DFT results

formula & method & distance between the newly bonded W and O atoms in the first product [Å] & BO_Mayer(W–O) of the new bond in product 1 & Hirshfeld partial charge on the W atom of the first product [e] & H-Cl distance (new bond, second product) [Å] & Mayer bond order of the new H-Cl bond in the second product \\
\hline
gas-phase conversion of W(OH)2Cl3 to W(OH)3Cl2 via protonolysis by H2O with release of HCl & ωB97X-D3(BJ) & 1.86 & 1.21 & 0.72 & 1.28 & 0.99 \\